Q: What does r²SCAN on r²SCAN+rVV10 geometries give for a surface Hf atom (bonded to 3 O and 4 F, and to F of the adsorbate; 2.2 Å below the adsorbate-free surface's top heavy atom) beside intact adsorbed SiF4 on fluorinated monoclinic HfO2(-111) surface (18.3 F/nm²) (coverage = 0.76/nm2) (remark: the surface is metastable, as it has a lower form)?
A: The Hf Bader charge (ground state) is 2.71 e and the net Bader charge of the core-ionized hafnium atom, core-hole charge included is 2.91 e.